DFT results

crystal  symmetry  experiment  method  calculated band gap by DD-RSH-CAM [eV]
ZnIn<sub>2</sub>GeN<sub>4</sub>  #7  -  DD-RSH-CAM  1.82
AlSb  -  band gap = 1.6 eV (sphalerite, 298 K)  DD-RSH-CAM  1.80
orthorhombic Sr2Ge  Pnma  -  DD-RSH-CAM  0.75
sphalerite (ZnS)  -  band gap = 3.68 eV (zinc blende, direct, bulk)  DD-RSH-CAM  4.08
ZnAlSbTe  #160  -  DD-RSH-CAM  2.30
Ba<sub>4</sub>Nb<sub>2</sub>O<sub>9</sub>  #176  -  DD-RSH-CAM  6.81
In<sub>3</sub>O<sub>3</sub>N  #166  -  DD-RSH-CAM  1.96
K<sub>2</sub>HgO<sub>2</sub>  #139  -  DD-RSH-CAM  5.32